| crystal | symmetry | case | method | conduction band minimum below the vacuum level [eV] |
|---|---|---|---|---|
| (101) ThCr2Si2-type BaZn2P2 surface | - | 3.8 Å thick film | optB88-vdW | 3.8 |
| KO3Cl | - | (010) film, approximately 8 Å thick, with Se on the outermost O sites | LDA | 3.6 |
| Ge2SiN4 | P21/m | (010) surface, 4.5 Å film | GGA-PBE | 5.5 |
| (010) orthorhombic AgTlSe surface | Pnma, orthorhombic | 4.6 Å thick film | PBE0@PBE | 2.5 |
| InGaO3 | - | (100) film, thickness: approx. 13 Å, indexing: ordered cell, substitution: Sc for outermost In | GGA-PBE | 3.9 |
| rhombohedral Bi2Se3 | - | sheet, layer number N = 1 | HSE06@PBE | 4.8 |
| (110) tetragonal Pb2SeTe surface | P4mm, tetragonal | 12.7 Å thick film | HSE06@PBE | 3.6 |
| (010) orthorhombic GeSnO4 surface | Cmmm, orthorhombic | 10.0 Å thick film | GGA-PBE | 6.4 |